Formula & System & Functional & Remark & Initial-state O 1s binding energy relative to the average for oxygen in the defect-free film [eV] & Change in the atom's initial-state O 1s binding energy on introducing the defect [eV] \\
\hline
low-density amorphous InGaZnO4 (5.24 g/cm³) & O atom (neighbours Zn at 1.91 Å (which has 4 O), In at 2.06 Å (5 O), In at 2.10 Å (5 O); 2.82 Å from the defect) at interstitial H (charge -1; as H on metal; nearest metals Zn at 1.6 Å, In at 2.0 Å, Ga at 2.9 Å, Ga at 3.1 Å and In at 3.3 Å) & DFT-r2SCAN & not checked against measurements; a learned potential made the glass; usually not the lowest form at this charge; without the cell's charged background, about 0.2 eV higher per unit of positive charge; with the core hole its sign may differ & -1.29 & -1.19 \\
a-InGaZnO (In:Ga:Zn = 2:1:1) & O atom (bonded to 2 In, 1 Ga and 1 Zn; to 2 In and 1 Ga without the defect; 2.40 Å from the defect) at interstitial H (charge -1; as H on metal; nearest metals Ga at 1.8 Å, In at 2.0 Å, Zn at 2.5 Å, In at 3.1 Å and Ga at 3.2 Å) & DFT-r2SCAN & not checked against measurements; a learned potential made the glass; usually not the lowest form at this charge; without the cell's charged background, about 0.2 eV higher per unit of positive charge; with the core hole its sign may differ & 0.13 & 0.13 \\
a-InGaZnO (In:Ga:Zn = 4:1:1) & O atom (bonded to 3 In; 3.60 Å from the defect) at an O vacancy (charge +2; the missing O was bonded to 3 In and 1 Zn; nearest metals In at 2.3 Å, In at 2.4 Å, In at 2.4 Å, Zn at 2.7 Å and Ga at 3.6 Å) & DFT-r2SCAN & not checked against measurements; a learned potential made the glass; includes a lasting rearrangement of the glass; without the cell's charged background, about 0.2 eV higher per unit of positive charge; with the core hole its sign may differ & 0.10 & 0.10 \\
amorphous oxide of Ga and Zn in the atomic ratio 1:2 & O atom (bonded to 1 Ga and 3 Zn; 3.62 Å from the defect) at an O vacancy (charge +2; the missing O was bonded to 4 Zn; nearest metals Zn at 2.2 Å, Zn at 2.6 Å, Zn at 3.0 Å, Ga at 3.1 Å and Zn at 3.2 Å) & DFT-r2SCAN & not checked against measurements; a learned potential made the glass; without the cell's charged background, about 0.2 eV higher per unit of positive charge; with the core hole its sign may differ & 0.65 & -0.02 \\
amorphous In-Ga-Zn oxide (In:Ga:Zn = 5:1:3) & O atom (bonded to 4 In; 3.65 Å from the defect) at an O vacancy (charge +2; the missing O was bonded to 2 In and 2 Zn; nearest metals Zn at 2.3 Å, In at 2.6 Å, Zn at 2.8 Å, In at 2.8 Å and Ga at 3.1 Å) & DFT-r2SCAN & not checked against measurements; a learned potential made the glass; includes a lasting rearrangement of the glass; without the cell's charged background, about 0.2 eV higher per unit of positive charge; with the core hole its sign may differ & 0.33 & 0.36 \\
amorphous In-Ga-Zn oxide (In:Ga:Zn = 1:2:1) & O atom (neighbours Ga at 1.95 Å (which has 5 O), Ga at 2.09 Å (5 O), In at 2.13 Å (4 O), In at 2.32 Å (6 O); 2.85 Å from the defect) at interstitial H (charge -1; as H on metal; nearest metals In at 1.8 Å, In at 2.6 Å, In at 3.2 Å, In at 3.4 Å and Ga at 3.4 Å) & DFT-r2SCAN & not checked against measurements; a learned potential made the glass; usually not the lowest form at this charge; without the cell's charged background, about 0.2 eV higher per unit of positive charge; with the core hole its sign may differ & 0.02 & 0.39 \\
a-InGaZnO (In:Ga:Zn = 3:1:2) & O atom (bonded to 3 In; 3.53 Å from the defect) at interstitial H (charge -1; as H on metal; nearest metals Zn at 1.7 Å, Zn at 1.7 Å, In at 3.0 Å, In at 3.2 Å and Ga at 3.3 Å) & DFT-r2SCAN & not checked against measurements; a learned potential made the glass; the structure isn't a minimum in HSE06; usually not the lowest form at this charge; includes a lasting rearrangement of the glass; without the cell's charged background, about 0.2 eV higher per unit of positive charge; with the core hole its sign may differ & -0.45 & 0.02 \\
a-InGaZnO (In:Ga:Zn = 5:1:6) & O atom (bonded to 4 In; 2.99 Å from the defect) at an O vacancy (charge +2; the missing O was bonded to 3 In; nearest metals In at 2.3 Å, In at 2.5 Å, In at 3.0 Å, In at 3.2 Å and In at 3.3 Å) & DFT-r2SCAN & not checked against measurements; a learned potential made the glass; includes a lasting rearrangement of the glass; without the cell's charged background, about 0.2 eV higher per unit of positive charge; with the core hole its sign may differ & 0.72 & 0.07 \\
amorphous oxide of In and Ga in the atomic ratio 1:1 & O atom (bonded to 2 In and 1 Ga; 2.93 Å from the defect) at an O vacancy (charge 0; the missing O was bonded to 3 In and 1 Ga; nearest metals Ga at 1.7 Å, In at 2.0 Å, In at 2.5 Å, In at 2.7 Å and In at 3.2 Å) & DFT-r2SCAN & not checked against measurements; a learned potential made the glass; it may ionize in a larger cell; with the core hole its sign may differ & -0.04 & 0.12 \\
amorphous oxide of In and Zn in the atomic ratio 1:2 & O atom (neighbours Zn at 1.98 Å (which has 4 O), In at 2.06 Å (5 O), In at 2.10 Å (5 O); 2.53 Å from the defect) at an O vacancy (charge 0; the missing O was bonded to 2 In and 2 Zn; nearest metals In at 2.0 Å, Zn at 2.0 Å, Zn at 2.1 Å, In at 2.4 Å and Zn at 3.4 Å) & DFT-r2SCAN & not checked against measurements; a learned potential made the glass; it may ionize in a larger cell; with the core hole its sign may differ & 0.01 & 0.63 \\
amorphous In-Ga-Zn oxide (In:Ga:Zn = 3:2:1) & O atom (bonded to 3 In and 1 Ga; 2.72 Å from the defect) at interstitial H (charge -1; as H on metal; nearest metals Ga at 1.8 Å, In at 2.0 Å, Zn at 2.4 Å, In at 2.5 Å and Ga at 2.8 Å) & DFT-r2SCAN & not checked against measurements; a learned potential made the glass; usually not the lowest form at this charge; includes a lasting rearrangement of the glass; without the cell's charged background, about 0.2 eV higher per unit of positive charge; with the core hole its sign may differ & 0.03 & -0.28 \\
amorphous In-Ga oxide (In:Ga = 2:1) & O atom (bonded to 1 In and 2 Ga; 3.42 Å from the defect) at an O vacancy (charge 0; the missing O was bonded to 1 In and 2 Ga; nearest metals Ga at 2.0 Å, In at 2.1 Å, Ga at 2.3 Å, In at 2.4 Å and In at 3.2 Å) & DFT-r2SCAN & not checked against measurements; a learned potential made the glass; with the core hole its sign may differ & 0.34 & 0.34 \\